Calculated properties

Crystal & Space group & Method & Sommerfeld coefficient [mJ/(mol K²)] \\
\hline
YPd2B2C & I4/mmm & PBEsol with the coupling to phonons & 17.06 \\